Simulation summary

Formula  System  Functional  Remark  Result
the reaction cyclo[C(C)CCHCHCH]* → CCHCHCHCC* on Ru(0001)  -  rev-vdW-DF2  this method missed its lab check  activation barrier from the adsorbed reactant 0.79 eV
CH3CHC* → CH2CHC* + H* on Mo(321)  -  optB88-vdW//rev-vdW-DF2  the same calculation in rev-vdW-DF2 missed its lab check  activation barrier from the adsorbed reactant 0.21 eV
reaction Ir(MeCp)(cod)* → Ir(cyclo[CCH2CH2CHCHCH2CH2CH])(MeCp)* + H* on Ir(111) precovered with 1.2 (MeCp) per nm²  1.61 nm² cell, cod: 1,5-cyclooctadiene  optB88-vdW//rev-vdW-DF2  the same calculation in rev-vdW-DF2 missed its lab check on clean surfaces' barriers; the barrier may be too high, as the path starts above the reactants' lowest state  activation barrier from the adsorbed reactant 1.08 eV
the reaction HCO* → CH* + O* on Rh(111)  -  r2SCAN+rVV10//rev-vdW-DF2  the same calculation in rev-vdW-DF2 missed its lab check; the slab's lower magnetic state isn't used  activation barrier from the adsorbed reactant 1.32 eV
MoBr2(ads) → MoBr(ads) + Br(ads) on MoSi2(112) (tetragonal, Si termination, O precoverage 12.1 nm⁻²)  1.24 nm² surface supercell  rev-vdW-DF2  this method missed its lab check on clean surfaces' barriers; the surface itself rearranges; a bond is so stretched that an adsorbate may be little more than its pieces; the layer has a lower arrangement that the search missed; the saddle has no imaginary mode on a rigid slab; may include a further rebuilding of the surface  activation barrier from the adsorbed reactant 0.78 eV
the reaction AlH3(N(CH3)3)* → AlH3* + N(CH3)3* on Al/Sc-terminated Al3Sc(111)  -  rev-vdW-DF2  this method missed its lab check; it probably has a faster way to split  activation barrier from the adsorbed reactant 0.65 eV; energy of the transition state relative to the gas-phase reactant -0.85 eV